DFT results

Crystal & Symmetry & System & Functional & Remark & Result \\
\hline
Ti$_3$Mo$_2$Co (101) surface & P4/mmm & t$_{film}$ = 11.6 Å & DFT-PBEsol & - & magnetic moment 0.00 μB per atom \\
half-Heusler ZrNiGe & F$\bar{4}$3m & - & DFT-r2SCAN & - & cell volume per atom 16.7 Å^3/atom \\
LuCo$_2$Ge$_2$ (100) surface & I4/mmm & t$_{film}$ = 7.7 Å & DFT-PBEsol & - & average DOS within approximately ±0.2 eV of the Fermi level 0.787 states/eV per atom \\
CaAuZnGa$_2$ & Imm2 & neutral vacant gallium site (VGa) (5-fold site), calculated in a cell of 25 atoms & r2SCAN+SOC & - & average DOS within approximately ±0.4 eV of the Fermi level 0.384 states/eV per atom \\
Mg$_2$Rh & P$\bar{6}$2m & - & OFR2 & doubtful: it includes the strain energy of another functional's geometry & E$_f$ -0.33 eV atom⁻¹ \\
ordered Ba$_{0.5}$Ca$_{0.5}$AuAs (11$\bar{2}$0) surface & P$\bar{3}$m1 & t$_{film}$ = 4.5 Å & optB88-vdW & doubtful: it includes the strain energy of another functional's geometry & surface energy 0.88 J/m^2 \\
Sr$_2$Cu$_2$HfSe$_5$ (010) surface & C2/m & t$_{film}$ = 6.0 Å & optPBE-vdW & doubtful: it includes the strain energy of another functional's geometry & surface energy 0.77 J/m^2 \\
CsMnInCl$_6$ (11$\bar{2}$0) surface & P312 & t$_{film}$ = 9.8 Å & r2SCAN+rVV10 & - & electron affinity χ 3.73 eV \\
Sr$_2$Zn$_3$Ga$_5$ & P$\bar{4}$m2 & neutral vacant zinc site (VZn) (5-fold site), calculated in a cell of 30 atoms & DFT-PBEsol & - & average DOS within approximately ±0.4 eV of the Fermi level 0.379 states/eV per atom \\
Ru$_3$GaAl$_2$ & Cmmm & - & DFT-PBEsol & - & average DOS within approximately ±0.2 eV of the Fermi level 0.803 states/eV per atom; isotropic shear modulus μ (Hill approximation) 113.0 GPa; Young's modulus (Voigt–Reuss–Hill average) 290.2 GPa; ν$_{VRH}$ 0.284; speed of sound (longitudinal, polycrystalline) 6.474 km s⁻¹; aggregate shear-wave velocity V$_S$ 3.558 km s⁻¹ \\
TiIrCuAl & F$\bar{4}$3m & neutral vacant copper site (VCu), calculated in a cell of 32 atoms & mBEEF & - & average DOS within approximately ±0.4 eV of the Fermi level 0.647 states/eV per atom \\
ordered Hf$_{0.5}$Ti$_{0.5}$SeTe & P3m1 & substitutional bismuth impurity at the tellurium site (BiTe) (site 2 of 4), 1-in-12 replacement & r2SCAN+D3(BJ)-ATM & - & average DOS within approximately ±0.4 eV of the Fermi level 0.335 states/eV per atom \\
ordered AlTa$_{0.5}$Nb$_{0.5}$O$_4$ & C2 & neutral vacant aluminum site (VAl) (site 1 of 2), vs. pure elements, 24 atoms/cell & AM05 & doubtful: it includes the strain energy of another functional's geometry & ΔE$_f$ 11.80 eV \\
ordered ZrTiGe$_{0.5}$Si$_{0.5}$ & P4mm & neutral silicon-on-germanium antisite defect (SiGe), calculated in a cell of 24 atoms & DFT-HSE06 & - & average DOS within approximately ±0.4 eV of the Fermi level 0.630 states/eV per atom \\
Pt$_2$NiZn & P4/mmm & substitutional silver impurity at the nickel site (AgNi), 1-in-8 replacement & DFT-r2SCAN & doubtful: the cells may be in different spin or electronic states, so their differences needn't come from the stated change & substitution energy -0.26 eV \\
Sr2Bi2O2Te3 & C2/m & - & DFT-r2SCAN & - & cell length a 14.43 Å; unit cell dimension b 4.297 Å; unit-cell edge length c 9.746 Å \\
AgBO$_2$ & C2/c & - & DFT-r2SCAN & - & cell volume per atom 12.2 Å^3/atom \\
Ti$_4$CO$_5$ & C2/m & - & DFT-HSE06 & doubtful: it includes the strain energy of another functional's geometry & E$_f$ -2.65 eV atom⁻¹ \\
Hf$_3$S$_4$Se$_2$ & - & substitutional yttrium impurity at the hafnium site (YHf) in a sheet, 1-in-12 replacement & DFT-r2SCAN & doubtful & E$_{vac}$ − E$_F$ 6.65 eV \\
Co$_2$AlSi$_2$ & P$\bar{3}$m1 & substitutional gallium impurity at the silicon site (GaSi), 1-in-18 replacement & DFT-r2SCAN & - & cell length a 3.899 Å; unit-cell edge length c 4.597 Å; mean dopant–neighbour distance over the 11 closest atoms 2.583 Å; atomic volume change ΔΩ/Ω$_0$ 0.607 % \\
LaB$_2$C$_6$ & P6/mmm & - & DFT-r2SCAN & - & cell volume per atom 12.1 Å^3/atom \\
Ca3TeO6 & P21/c & H substituting for O (site 2 of 3), 1 in 24 & DD-r2SCANH & - & computed maximum gap around the Fermi energy 2.732 eV; computed E$_{LUMO}$ − E$_{HOMO}$ 2.700 eV; total spin magnetic moment of the cell 1 μB; largest local spin magnetic moment μ$_{spin}$ 0.145 μB \\
Sr3CaIr2Au2In8 & Cm & - & DFT-r2SCAN & - & cell volume per atom 24.5 Å^3/atom \\
layered hexagonal MgMoN$_2$ & - & - & vdW-DF-cx+U & - & computed maximum gap around the Fermi energy 0.759 eV; computed E$_{LUMO}$ − E$_{HOMO}$ 0.759 eV \\